{"formula": "trinickel aluminide", "sg": "Pm-3m", "case": "L12, (111)[1-10] shear, remaining stress components relaxed to zero", "xc": "GGA-PBEsol", "strain perpendicular to the slip plane at a shear strain of 17.5% [%]": 0.3, "strain perpendicular to the slip plane at a shear strain of 19.2% [%]": 0.3, "strain perpendicular to the slip plane at a shear strain of 21% [%]": 0.3}